| crystal | space group | method | atomic volume [Å³/atom] |
|---|---|---|---|
| RbCsZnO2 | I4mm | BLYP | 28 |
| FrTlBr2 | #166 | mBEEF | 46 |